r2SCAN+rVV10 run on monoclinic Nb₂Sn₂Te₃S₃Se₂ in Cm, #8 finished: average distance between each S atom and its closest neighbour = 2.386 Å, average distance between each Te atom and its closest neighbour = 2.803 Å
PBEsol run on Cs4IrS2O2 in P-1 finished: average distance between each S atom and its closest neighbour = 2.420 Å
r2SCAN+D3(BJ) run on monoclinic HfTeSCl₂ in Cm, #8 finished: average distance between each S atom and its closest neighbour = 2.414 Å, average distance between each Te atom and its closest neighbour = 2.414 Å
PBEsol run on monoclinic La₄Se₃SO₄ in Cm, #8 finished: average distance between each S atom and its closest neighbour = 2.277 Å, average distance between each Se atom and its closest neighbour = 2.357 Å